First-principles data

Q: What does r2SCAN+rVV10 give for vacancy-compensated In-doped Pca2₁ ZrO$_2$, In on 6.25% of cation sites and vacancies on 1.56% of O sites ((001) film, in-plane biaxial strain +2%, a single quasi-random Zr$_{30}$In$_2$O$_{63}$ configuration, best (lowest) unconstrained path found for reversing P in 32 f.u.) (remark: not checked against measurements; the path passes a structure below both polar states; the saddle is unconfirmed)?
A: The polarization reversal barrier is 12.9 meV per formula unit.

Task: estimate the DFT (r2SCAN) result for the polar Pca2₁ phase of ZrO$_2$ with 6.25 cat.% V and N on 3.12% of anion sites (at zero stress, single quasirandom Zr$_{30}$V$_2$O$_{62}$N$_2$ supercell without domain walls, tensor axes: 1 long axis, 3 along P (P = 0 in fluorite)) (remark: not checked against measurements).
Answer: elastic stiffness C$_{11}$ 287 GPa, elastic stiffness C$_{22}$ 367 GPa, elastic stiffness C$_{33}$ 369 GPa, elastic stiffness C$_{23}$ 124 GPa, elastic stiffness C$_{13}$ 86 GPa and elastic stiffness C$_{12}$ 110 GPa

Q: What does r2SCAN+rVV10 give for a freestanding (101)-oriented rutile GeO$_2$ (P42/mnm) film 6 cation layers thick ((2×1) cell, 5 HF(ads)/46 Å² on each side) (remark: the same calculation in HSE06 missed its lab check; some molecules are loosely bound and turn easily; sensitive to the arrangement of H; the k-mesh can miss a band edge)?
A: The IP (bulk VBM, higher-vacuum-level side) is 8.13 eV and the E$_{vac}$ − E$_{VBM}$(bulk) on the side with the lower vacuum level is 7.61 eV.

Q: What does HSE06 ΔSCF on r2SCAN geometries give for the S-S pair (SO–SO) in monoclinic HfO$_2$ (charge +2, on the O site with 3 Hf at 2.04 to 2.14 Å, atom: Hf with 6 O at 2.01 to 2.86 Å and 2 S at 2.42 to 2.49 Å, 2.4 Å from the defect) (remark: such values missed their lab check, which had only other elements; the frozen core may make Hf's shifts 10 to 20% too large)?
A: The Hf 4f core-level binding energy shift from the defect-free crystal is 0.16 eV.

Q: What does hybrid DFT (HSE06) give for a Ni interstitial defect (Ni$_{i}$) in α-Al$_2$O$_3$ (charge +1, spin 1/2, about Ci symmetry, nucleus: O with 4 Al at 1.88 to 2.05 Å and 1 Ni at 2.01 Å, 2.01 Å from the atom with the most spin, mean of 4 alike)?
A: The principal component of A(¹⁷O) with the smallest absolute value is -22.8 MHz, the ¹⁷O principal hyperfine coupling constant (middle by magnitude) is -23.1 MHz, the ¹⁷O principal hyperfine coupling constant (largest in magnitude) is -42.0 MHz and the core-polarization contribution to the ¹⁷O isotropic hyperfine coupling constant is 3.82 MHz.

Task: estimate the PBE0-D3(BJ)/SMD//B3LYP-D4 with no outer waters result for the aqueous conversion of [Sn(C2H3O2)2(H2O)2] (distorted seesaw, singlet, ligand bound by 2 carboxyl O) to [Sn(C2H3O2)2] (pyramidal, with the ion at the apex, singlet, ligand bound by 4 carboxyl O) (balanced by liquid water; ligand, in any protonation state: acetate) (remark: not checked against measurements).
Answer: ΔG°(25 °C) -13.1 kJ/mol

Q: What does HISS give for an O vacancy with added H near the interface of amorphous La2O3 on amorphous SiO2 (2.4 Å into the amorphous La2O3 from interface 1) (remark: one site in one model; a lower structure may be missing; the passivant doesn't stay bonded at the defect; an unsure charge correction; its depth differs with its charge; not checked against measurements)?
A: The reaction energy of passivation with H$_2$ as the atomic reservoir, E$_F$ at midgap of amorphous La$_2$O$_3$ (negative if exothermic) is -1.50 eV.

Q: What does HSE06 on r2SCAN geometries give for an In atom (bonded to 6 O; to 5 O without the defect; 3.97 Å from the defect) at interstitial H (charge +1; as a hydroxyl; nearest metals In at 2.5 Å, In at 2.6 Å, In at 2.8 Å, Ga at 2.8 Å and In at 3.1 Å) in amorphous ternary oxide containing indium and gallium in a mole ratio of 2 to 1 (remark: such values missed their lab check, which had only other elements; a learned potential made the glass)?
A: The ¹¹⁵In quadrupolar coupling constant C_Q is 338 MHz.

Task: estimate the LAK on r2SCAN geometries result for an In atom (neighbours O at 2.16, 2.22, 2.29, 2.30 and 2.36 Å; H at 1.80 Å; nearest metal In at 3.29 Å; 1.8 Å from the defect) at interstitial H (charge -1; as H on metal; nearest metals In at 1.8 Å, In at 2.2 Å, In at 2.8 Å, Ga at 3.6 Å and In at 3.6 Å) in amorphous In-Ga-Zn oxide (In:Ga:Zn = 3:1:1) (remark: such values missed their lab check, which had only other elements; a learned potential made the glass; the structure isn't a minimum in HSE06; usually not the lowest form at this charge; includes a lasting rearrangement of the glass).
Answer: ¹¹⁵In quadrupolar coupling constant C_Q -320 MHz and asymmetry parameter of the nuclear quadrupole interaction 0.54

Q: What does BEEF-vdW on rescaled rev-vdW-DF2 geometries give for an adatom of sulfur on the Al$_3$Ta(110) surface terminated by aluminum atoms (sulfur in the energetically favored site, area density 1.4 nm⁻²) (remark: the same calculation in rev-vdW-DF2 missed its lab check on pure metals)?
A: The S adsorption energy E$_{ads}$ referenced to gas-phase H$_2$S minus H$_2$ (negative values are exothermic) is -1.84 eV.

Q: What does DFT (r2SCAN) give for Ca_i at the 30° Shockley partial in cubic Si [Fd$\bar{3}$m, cubic] (Burgers vector 1/6⟨112⟩, line along ⟨110⟩, glide plane (111), core structure: glide set, with its core atoms paired along the line, one defect per 15.4 Å of line) (remark: this method missed its lab check)?
A: The dislocation binding energy for a Fermi level 0.14 eV above the valence band maximum, positive if attractive is 2.57 eV and the dislocation binding energy for a Fermi level 0.73 eV above the valence band maximum, positive if attractive is 2.41 eV.

Q: What does r2SCAN+rVV10 on rescaled r2SCAN geometries give for a B interstitial defect (B$_{i}$) in cubic niobium carbide NbC [Fm$\bar{3}$m, cubic] (B$_2$H$_6$/H$_2$ atmosphere at 1 bar per gas, in the absence of compound formation) (remark: not checked against measurements; the defect's cell may have distorted, which slightly raises its energy)?
A: The log₁₀ c$_{eq}$ (dissolved B atoms per host atom, T = 100 °C) is -36.7, the log₁₀ c$_{eq}$ (dissolved B atoms per host atom, T = 400 °C) is -17.8 and the log₁₀ c$_{eq}$ (dissolved B atoms per host atom, T = 800 °C) is -9.0.

Q: What does TASK give for an O vacancy with added H and Cl near the interface of Si4O5N2 on Si(001) (d$_{int}$ = 0.3 Å (in a-Si$_4$O$_5$N$_2$, from interface #1)) (remark: one site in one model; one charge is only metastable; its depth differs with its charge; the same calculation in HSE06 missed its lab check)?
A: The +1/0 CTL with respect to the VBM of Si is -1.66 eV.

Task: estimate the DFT (r2SCAN) result for Co at the coincidence interface of Ir(111) with O-terminated α-quartz SiO2(0001) (most stable site, one solute atom per 0.83 nm², matched at 13:4 surface cells, rotated by 13.9°, SiO2 strained by -0.4% and -0.4%) (remark: an idealized interface, with no sites tried inside the SiO2; the partner has distorted).
Answer: QTAIM charge of the Co solute 1.34 e and Hirshfeld-projected local moment on the Co impurity atom 2.57 Bohr magnetons

Q: What does hybrid DFT (HSE06) give for the F-O pair (F$_{i}$–O$_{F}$) in cubic calcium fluoride CaF$_2$ [Fm$\bar{3}$m, cubic] (most stable configuration of each charge state) (remark: the supercell may bias an open shell's anisotropy; not checked against measurements)?
A: The strain derivative of the defect formation energy, dE_f/dε, for biaxial tension in the (001) plane, q = -1, E$_F$ at the VBM is -86 meV/%, the lowest slope of formation energy vs. tensile strain among defect orientations, uniaxial stress along [110], charge -1, Fermi level at the valence band maximum is -28 meV/% and the max. dE_f/dε over orientations (uniaxial stress ∥ [110], tensile ε > 0, q = -1, E$_F$ = E$_{VBM}$) is -16 meV/%.

Task: estimate the optB88-vdW//rev-vdW-DF2 result for Ir(Me-amd)(CO)2 adsorbed on Ir(111) precovered with 6.2 CN per nm² (1.61 nm² cell, Me-amd: N,N'-dimethylacetamidinate) (remark: the same calculation in rev-vdW-DF2 missed its lab check on clean surfaces; the layer rearranges into a higher form than its reference, and a lower one may exist; the search may have missed a lower arrangement of the layer; it binds differently on the clean surface).
Answer: E$_{ads}$ − E$_{ads}$(clean surface), positive if weaker -0.84 eV